Calculated properties

HfO2(-111) (monoclinic, fluorinated, 18.3 F/nm²), one impact of a neutral 5 eV F atom, incident along the normal, on a line that passes 1.14 Å from F 1.0 Å above the top and 1.30 Å from Hf 0.5 Å below the top, slab at 0 K, depths below the host's highest atom, negative above it by r2SCAN molecular dynamics (remark: one trajectory, not a mean) => projectile depth at 1.3 fs -3.54 Å, projectile depth at 10.1 fs -2.91 Å, projectile depth at 18.9 fs -2.28 Å, projectile depth at 25.9 fs -1.84 Å, projectile depth at 29.1 fs -1.68 Å, projectile depth at 40.8 fs -1.15 Å
formation of [Ga(C2H4N4)(OH)(H2O)4]²⁺ from [Ga(H2O)6]³⁺ and C2H3N4⁻ in aqueous solution with release of H2O, ligand, in any protonation state: 3-amino-1,2,4-triazole by ωB97M-V/SMD//B3LYP-D4 with no outer waters (remark: this method missed its lab check; the method's mean absolute error on like measurements is 8.1 log units) => log stability constant (log₁₀ K) at 25 °C 24.0, ΔrG° at 25 °C -137.3 kJ mol⁻¹
tetragonal (P42/nmc) ZrO2 with Se on 1.56% of the anion sites, stress-free, Zr32O63Se cell by r2SCAN+rVV10 (remark: the tetragonal cell is distorted, and is tetragonal only on average) => mean Zr charge state from Bader partitioning, positive for electron loss 2.68 e, mean O charge state from Bader partitioning, positive for electron loss -1.35 e, mean Se charge state from Bader partitioning, positive for electron loss -1.05 e
SrTiO3 with the perovskite structure, (001) film at +1% biaxial strain, space group Ima2, pseudocubic axes a ≤ b by DFT (LDA) (remark: not checked against measurements; its symmetry isn't settled) => a-axis lattice constant 3.892 Å, unit cell parameter b 3.892 Å, c-axis length 3.824 Å, V per formula unit 57.93 Å³, average bond angle at the anions bridging octahedra 169.5 °
clean (0001) surface of ruthenium, reaction SiH(NMe2)3 → Si(NMe2)3* + H* (SiH(NMe2)3 = tris(dimethylamino)silane), 1.01 nm² cell, gas at 10 Pa by transition-state theory on rev-vdW-DF2//r2SCAN+rVV10 (remark: this method missed its lab check on sticking probabilities; an upper limit; no saddle was found) => log10 of the net turnover frequency in s⁻¹ at 150 °C, neglecting competing reactions 4.3, log10 of the net turnover frequency in s⁻¹ at 250 °C, neglecting competing reactions 4.3, log10 of the net turnover frequency in s⁻¹ at 350 °C, neglecting competing reactions 4.2, log10 of the net turnover frequency in s⁻¹ at 450 °C, neglecting competing reactions 4.2
FeSi-type PdAl, (111) top surface, current along [10-1], single crystal with fully diffuse surfaces by r2SCAN + a Boltzmann size-effect model (remark: not checked against measurements; its bulk resistivity comes from a calculation that missed its lab check; leaves out conduction by topological surface states) => ρ(295 K) of a square wire, w = h = 5 nm 52.1 uOhm cm, ρ(295 K) of a square wire, w = h = 10 nm 32.6 uOhm cm, ρ(295 K) of a square wire, w = h = 20 nm 22.6 uOhm cm
CHCCHCO adsorbed on Co(0001) by detailed balance with unit sticking on rev-vdW-DF2 (remark: this method missed its lab check on binding energies) => log10 of the rate constant for desorption in s⁻¹ at 200 °C -22.0, log10 of the rate constant for desorption in s⁻¹ at 300 °C -14.7, log10 of the rate constant for desorption in s⁻¹ at 400 °C -9.6
HfSiO4 (I41/amd), interstitial Al, in the growth that favours it most, with chemical potentials relative to the elements of -1.29 eV for Al by r2SCAN with HSE06 band edges (remark: a lower state may be missing; the guest may have taken a host atom's site; not checked against measurements) => charge-state -1 formation energy (EF at the VB maximum) 12.38 eV, charge-state -3 formation energy (EF at the VB maximum) 25.49 eV
amorphous InGaZnO4 with an amorphous Al2O3 overlayer, Ga atom (bonded to 4 O at 1.81 to 1.90 Å; 4.0 Å into the amorphous InGaZnO4 from the interface) in a stack by r2SCAN ΔSCF on HSE06 geometries (remark: atoms' shifts narrowly missed their lab check; one small model of the interface) => ΔEB(Ga 2p) referenced to the average line position inside the a-InGaZnO4 layer 0.18 eV
amorphous Al2O3 with 7.2 OH per nm², reaction OH* + HCOOH → O2CH* + H2O, 1.11 nm² cell, gas at 10 Pa by transition-state theory on optB88-vdW//r2SCAN+rVV10 (remark: r2SCAN+rVV10 missed its lab check on sticking probabilities; includes a surface proton's move; one patch of a glass that a learned potential made; the slab has a lower form; with estimated vibrations) => Arrhenius Ea of the reaction from the adsorbed state at 250 °C 0.25 eV, decadic logarithm of the rate coefficient in s⁻¹ for reaction out of the adsorbed state at 250 °C 10.7
α-cristobalite SiO2(101) with 4.9 single silanols per nm², band of the Hf-O stretch of OH bonded to Hf (mixed with the bend of OH bonded to Hf; the 2nd highest in wavenumber of 3 such; one mode per cell) at the reacting site before the step Hf-O-H* + ZrCl4 → Hf-O-ZrCl3* + HCl (earlier: HfCl4 binds at O-H and loses Cl as HCl, then H2O replaces the grafted group's Cl with OH, releasing HCl (three times)), 1.6 nm² cell by r2SCAN+rVV10 (remark: not checked against measurements; less sure, as it couples to atoms that were held) => IR band intensity per simulation cell (electric field along the surface normal) 0.9 km/mol
gaseous ICN, name: cyanogen iodide by ωB97X-D3(BJ) => energy of zero-point vibrations 0.219 eV
reaction IrCp(CO)* → Ir(CO)* + (Cp)* on Si-terminated IrSi(011) (axes b < a < c) by rev-vdW-DF2 (remark: this method puts whole depositions too far uphill) => energy of reaction with all species adsorbed separately -0.11 eV
gas-phase reaction Fe(vtms)(CO)4 → Fe(CO)4 + SiMe3(vinyl), vtms: vinyltrimethylsilane by a collision-limit estimate on ωB97M(2)//PBE0-D3(BJ) (remark: not checked against measurements; far from the other functionals; a ground state's spin is unsure) => upper bound on log10(k∞/s⁻¹) at 200 °C -4.0, upper bound on log10(k∞/s⁻¹) at 300 °C 0.4, upper bound on log10(k∞/s⁻¹) at 400 °C 3.5
non-crystalline In–Ga–Zn oxide with [In]:[Ga]:[Zn] = 3:1:1, O atom (neighbours In at 2.11 Å (which has 6 O), In at 2.13 Å (6 O), In at 2.19 Å (6 O), In at 2.37 Å (6 O)), defect-free, quenched sample 3 by DFT-r2SCAN (remark: not checked against measurements; a learned potential made the glass) => O 1s XPS binding energy shift (initial-state approximation) referenced to the mean of all O sites in the defect-free film -0.12 eV
clean (110) surface of molybdenum, reaction MoO2Cl2 → MoO2Cl* + Cl* at a full inhibitor layer of chlorotrimethylsilane (bound by SiMe3Cl → SiC3H9* + Cl*; 2.0 per nm²), less one molecule per cell,, 1.54 nm² cell by rev-vdW-DF2//r2SCAN+rVV10 (remark: not checked against measurements) => ΔE, separated reactants → adsorbed products -5.09 eV
non-crystalline In–Ga–Zn oxide with [In]:[Ga]:[Zn] = 4:1:1, O atom (bonded to 2 In and 1 Ga; 2.93 Å from the defect) at an O vacancy (charge 0; the missing O was bonded to 3 In and 1 Ga; nearest metals Ga at 1.5 Å, In at 1.8 Å, In at 2.3 Å, In at 2.8 Å and In at 3.8 Å) by DFT-r2SCAN (remark: not checked against measurements; a learned potential made the glass; with the core hole its sign may differ) => O 1s XPS binding energy shift (initial-state approximation) referenced to the mean of all O sites in the defect-free film -0.13 eV, initial-state oxygen 1s core-electron binding energy minus that of the same atom without the defect -0.09 eV
gas-phase dissociative electron attachment e⁻ + CuCp(PMe3) → Cu(PMe3) + Cp⁻ by r2SCAN-D4//ωB97X-D3(BJ) (remark: not checked against measurements) => 0 K thermochemical threshold energy 2.00 eV
electron-impact dissociative attachment of NbOF2 gas forming NbOF and F⁻ by B2GP-PLYP-D3(BJ)//ωB97X-D3(BJ) (remark: not checked against measurements) => 0 K thermochemical threshold energy 3.03 eV
gaseous RhOF⁻, quartet, anion of: fluorooxorhodium by ωB97X-D3(BJ) => vibrational wavenumber in the harmonic approximation (mode 1 out of 4, lowest first) 157 cm^-1, vibrational wavenumber in the harmonic approximation (mode 2 out of 4, lowest first) 159 cm^-1, vibrational wavenumber in the harmonic approximation (mode 3 out of 4, lowest first) 466 cm^-1, vibrational wavenumber in the harmonic approximation (mode 4 out of 4, lowest first) 858 cm^-1
pristine TiN (100) facet, F atom (in C4F6; bonded to C; F-C 1.30 Å; one of 2 alike) of reacted octafluorocyclobutane (split into C4F6 (on Ti) and 2 × F (on Ti)), coverage 0.86 per nm² by r2SCAN on r2SCAN+rVV10 geometries (remark: other products may be lower) => Bader atomic charge q(F) in the electronic ground state -0.65 e
amorphous-phase InGaZnO4, Zn atom (bonded to 5 O; to 4 O without the defect; 3.96 Å from the defect) at interstitial H (charge -1; as H on metal; nearest metals Zn at 1.8 Å, Ga at 1.8 Å, In at 2.1 Å, In at 2.7 Å and Zn at 3.1 Å) by LAK on r2SCAN geometries (remark: such values missed their lab check; a learned potential made the glass; usually not the lowest form at this charge; the sign means little, as η is near 1) => QCC C_Q for Zn-67 16.4 MHz
Ta (Im-3m), in tension along [100], other stresses relaxed by DFT-r2SCAN => ΔV/V0 at 1% tensile strain 0.2 %, ΔV/V0 at 2.5% tensile strain 0.6 %, ΔV/V0 at 5% tensile strain 1.3 %, ΔV/V0 at 7.5% tensile strain 2.0 %, ΔV/V0 at 10% tensile strain 2.7 %, ΔV/V0 at 12.5% tensile strain 3.3 %
m-zirconium dioxide, H in an interstitial position neighboring substitutional Ca on the Zr site, charge -1, C1 symmetry, atom: the defect's H, with 1 O, 1 Ca and 1 Zr as neighbours by DFT-r2SCAN => H...O separation to the closest acceptor toward which the O-H bond is directed 1.75 Å, O···O separation in the O–H···O contact with the nearest acceptor that the bond faces 2.64 Å, O-H···O angle to the nearest acceptor that the O-H bond points toward 148 °